| Formula | Symmetry | Theory | Result |
|---|---|---|---|
| orthorhombic SmZn3 | #62 | DFT-r2SCAN | interband ε2 (0.5 eV) 55; interband ε2 (0.75 eV) 47; interband ε2 (1 eV) 39; interband ε2 (1.25 eV) 38; interband ε2 (1.5 eV) 25; interband ε2 (2 eV) 22 |
| monoclinic U2Mn2C3 | #12 | DFT-r2SCAN | interband ε2 (0.5 eV) 67; interband ε2 (0.75 eV) 64; interband ε2 (1 eV) 50; interband ε2 (1.25 eV) 42; interband ε2 (1.5 eV) 34; interband ε2 (2 eV) 24 |
| hexagonal Y3Rh2AgIn3 | #189 | DFT-r2SCAN | interband ε2 (0.5 eV) 41; interband ε2 (0.75 eV) 33; interband ε2 (1 eV) 33; interband ε2 (1.25 eV) 28; interband ε2 (1.5 eV) 24; interband ε2 (2 eV) 18 |
| hexagonal SrGa2 | #191 | DFT-r2SCAN | interband ε2 (3 eV) 15; interband ε2 (5 eV) 6.5 |
| tetragonal Ba2Zn3In4Ga | #115 | DFT-r2SCAN | interband ε2 (3 eV) 14; interband ε2 (5 eV) 4.6 |
| hexagonal RhPd2Zn3Ga3 | #189 | DFT-r2SCAN | interband ε2 (3 eV) 13; interband ε2 (5 eV) 8.7 |
| orthorhombic YSc5Mg6 | #71 | DFT-r2SCAN | interband ε2 (0.5 eV) 22; interband ε2 (0.75 eV) 21; interband ε2 (1 eV) 16; interband ε2 (1.25 eV) 22; interband ε2 (1.5 eV) 23; interband ε2 (2 eV) 17 |
| monoclinic NbPd2Pt2 | #12 | DFT-r2SCAN | interband ε2 (0.5 eV) 85; interband ε2 (0.75 eV) 67; interband ε2 (1 eV) 47; interband ε2 (1.25 eV) 30; interband ε2 (1.5 eV) 23; interband ε2 (2 eV) 37 |
| tetragonal Th2BeC2 | #139 | DFT-r2SCAN | interband ε2 (0.5 eV) 23; interband ε2 (0.75 eV) 15; interband ε2 (1 eV) 7.5; interband ε2 (1.25 eV) 6.7; interband ε2 (1.5 eV) 9.1; interband ε2 (2 eV) 9.0 |
| cubic Mg2RhPd | #225 | DFT-r2SCAN | interband ε2 (0.5 eV) 14; interband ε2 (0.75 eV) 18; interband ε2 (1 eV) 24; interband ε2 (1.25 eV) 28; interband ε2 (1.5 eV) 25; interband ε2 (2 eV) 16 |
| monoclinic LaRh2As2 | #12 | DFT-r2SCAN | interband ε2 (0.5 eV) 28; interband ε2 (0.75 eV) 27; interband ε2 (1 eV) 24; interband ε2 (1.25 eV) 19; interband ε2 (1.5 eV) 19; interband ε2 (2 eV) 14 |
| Sr2Mg4Zn3Al | P-4m2 | DFT-r2SCAN | interband ε2 (3 eV) 9.7; interband ε2 (5 eV) 2.6 |
| orthorhombic CaAu2Ga | #62 | DFT-r2SCAN | interband ε2 (3 eV) 11; interband ε2 (5 eV) 5.9 |
| tetragonal BaTiIr | #129 | DFT-r2SCAN | interband ε2 (0.5 eV) 17; interband ε2 (0.75 eV) 14; interband ε2 (1 eV) 28; interband ε2 (1.25 eV) 26; interband ε2 (1.5 eV) 21; interband ε2 (2 eV) 11 |
| monoclinic K2Tl2Te2Se | #12 | r²SCAN+rVV10 | interband ε2 (3 eV) 5.0; interband ε2 (5 eV) 7.6 |
| tetragonal VCrCo | #129 | DFT-r2SCAN | interband ε2 (0.5 eV) 54; interband ε2 (0.75 eV) 33; interband ε2 (1 eV) 26; interband ε2 (1.25 eV) 35; interband ε2 (1.5 eV) 39; interband ε2 (2 eV) 34 |
| hexagonal Sc2Fe3Al | #194 | DFT-r2SCAN | interband ε2 (0.5 eV) 62; interband ε2 (0.75 eV) 55; interband ε2 (1 eV) 47; interband ε2 (1.25 eV) 38; interband ε2 (1.5 eV) 32; interband ε2 (2 eV) 21 |
| orthorhombic Ca3MgCu3 | #63 | DFT-r2SCAN | interband ε2 (3 eV) 3.8; interband ε2 (5 eV) 2.8 |
| orthorhombic CaCu2In | #51 | DFT-r2SCAN | interband ε2 (3 eV) 7.9; interband ε2 (5 eV) 4.7 |
| Hf3Ir2Si3 | Cmcm | DFT-r2SCAN | interband ε2 (3 eV) 16; interband ε2 (5 eV) 11 |
| tetragonal BaMg2AuGe | #107 | DFT-r2SCAN | interband ε2 (0.5 eV) 13; interband ε2 (0.75 eV) 18; interband ε2 (1 eV) 11; interband ε2 (1.25 eV) 12; interband ε2 (1.5 eV) 14; interband ε2 (2 eV) 26 |
| ZrTiB4 | Immm | DFT-r2SCAN | interband ε2 (3 eV) 13; interband ε2 (5 eV) 10 |
| Fe3Al2Ge | P63/mmc | DFT-r2SCAN | interband ε2 (0.5 eV) 41; interband ε2 (0.75 eV) 33; interband ε2 (1 eV) 30; interband ε2 (1.25 eV) 30; interband ε2 (1.5 eV) 24; interband ε2 (2 eV) 21 |
| Mg2CuZn2 | Cmc21 | DFT-r2SCAN | interband ε2 (3 eV) 8.9; interband ε2 (5 eV) 2.6 |